When w-AlN with 8.33% In on the cation sublattice, ordered as complete columns parallel to c (no applied stress or strain, modeled with an Al$_{44}$In$_4$N$_{48}$ cell) is calculated with r²SCAN+rVV10 (remark: not checked against measurements), the unit-cell dimension a is 3.138 Å and the unit-cell dimension along the c axis is 5.035 Å.
When the electron-induced heterolytic cleavage N$_2$O → N$_2$⁺ + O⁻ in the gas phase (parent molecule: nitrous oxide) is calculated with B2GP-PLYP-D3(BJ)//ωB97X-D3(BJ) (remark: not checked against measurements), the thermochemical threshold E$_{th}$(0 K) is 15.89 eV.
We ran r²SCAN + T-matrix and Boltzmann transport on Ga$_\text{Al}$ in AlN (neutral defects at 1e20 cm⁻³) (remark: this method missed its lab check) and found that its κ$_L$ (⊥ c, 300 K) is 186 W/(m K) and its c-axis lattice thermal conductivity κ$_L$ at 300 K is 181 W/(m K).
We ran r²SCAN+rVV10 on the reaction Ni(C2H5)2* → Ni vacancy + Ni(C2H5)2(g) at a top Ni atom (originally bonded to 5 Cl) on NiCl2(10-14) (1.44 nm² cell) (remark: not checked against measurements; includes a rearrangement of the surface) and found that its E$_{des}$(etch product) is 2.15 eV.
We ran rev-vdW-DF2 on HI* on Mo(110) (remark: some starts fell apart, so it may be short-lived) and found that its zero-point energy change on adsorption (ΔZPE) is 0.02 eV, its net charge of the adsorbed species by Bader analysis is -0.10 e, its adsorption-induced work function change at a coverage of one adsorbate per 1.12 nm² is -0.45 eV and its highest adsorbate normal-mode frequency (harmonic approximation) is 1558 cm⁻¹.
We ran r²SCAN+rVV10 on the reaction H(surface) + 1/2 F2(g) → F(surface) + 1/2 H2(g) on Si(110), with one H on each top Si atom, after replacing 0.8 H per nm² by F (1.25 nm² cell) (remark: this method missed its lab check on metals) and found that its average reaction energy from zero to this coverage is -3.84 eV.
When gaseous AlH3(PMe3)⁺ (doublet, in loosely held pieces, cation of: trihydrido(trimethylphosphine)aluminium) is calculated with ωB97X-D3(BJ), the closest Al-H distance is 1.582 Å and the interatomic distance d(Al-P) is 2.412 Å.
When a near-interface N dangling bond back-bonded to two Ga and one Al for Si$_3$N$_4$ on polar Al$_{0.25}$Ga$_{0.75}$N faces (1.0 Å into the Al0.25Ga0.75N from interface 2, the N face, (000-1), of Al0.25Ga0.75N against Si3N4, total charge +1, reaction: N-H + H on an anion → bare N + H2) is calculated with HSE06 hybrid DFT (remark: one path at one site in one model; the bonds that change differ from those named; the end was held apart, and is no minimum; the H2 is bound to the site; a lower spin state wasn't relaxed; not checked against measurements), the product-state energy referenced to the neutral dangling bond alone, gaseous H$_2$ and a hole at the valence band edge of Al$_{0.25}$Ga$_{0.75}$N is -0.77 eV.
We ran binary-encounter-Bethe (BEB) theory on Hartree-Fock orbitals with an ωB97M-V threshold on gaseous NbO(NH2) (name: amidooxoniobium) (remark: not checked against measurements; Hartree-Fock's electronic state may differ from DFT's) and found that its total electron impact ionisation cross-section at 50 eV is 8.31 Å², its total electron impact ionisation cross-section at 70 eV is 8.79 Å², its total electron impact ionisation cross-section at 100 eV is 8.63 Å², its total electron impact ionisation cross-section at 200 eV is 7.01 Å², its total electron impact ionisation cross-section at 500 eV is 4.21 Å² and its total electron impact ionisation cross-section at 1000 eV is 2.58 Å².
We ran HSE06-D3(BJ)//r²SCAN+rVV10 on the reaction [C2H3O2]* + MoO2Cl2 → Cl* + [C2H3O2]MoO2Cl* at a full inhibitor layer of acetic acid (bound by AcOH + OH* → C2H3O2* + H2O; 4.1 per nm²), less one molecule per cell, on amorphous TiO2 with 4.1 OH per nm² (1.46 nm² cell) (remark: not checked against measurements; from a constrained structure, not a true saddle; one patch of a glass that a learned potential made) and found that its ΔE‡ relative to the separated reactants is -0.35 eV and its activation barrier relative to the adsorbed state is 0.83 eV.
When the second transition state in the aqueous cleavage of the Si-O bond of Si(CH3)3-OSi(OH)3 (a cluster model of a silylated oxide or low-k film) by F⁻ (3 further explicit waters, etchant at 1 mol/L, associative path; at this point: Si-O breaks) is calculated with ωB97M-V/SMD//B3LYP-D4, the Si–O(leaving group) Wiberg bond index is 0.23, the IAO net charge q(Si) of the central atom is 1.59 e and the IAO partial charge of the leaving oxygen atom is -1.03 e.
We ran r²SCAN+rVV10 on a shorted KNbO$_3$ FeCAP (P4mm phase, (001) orientation) with LaO-terminated LaNiO$_3$(001) on both sides (17 cation planes thick, ending in NbO2, cubic perovskite LaNiO3 strained to fit the film, abrupt single-domain model, planes counted from the interface that the polarization points away from) (remark: not checked against measurements) and found that its layer-projected DOS at the Fermi energy, cation layer 13 is 0.79 per eV per cation, its layer-projected DOS at the Fermi energy, cation layer 14 is 0.0085 per eV per cation, its layer-projected DOS at the Fermi energy, cation layer 15 is 0.49 per eV per cation, its layer-projected DOS at the Fermi energy, cation layer 16 is 0.0056 per eV per cation and its layer-projected DOS at the Fermi energy, cation layer 17 is 0.48 per eV per cation.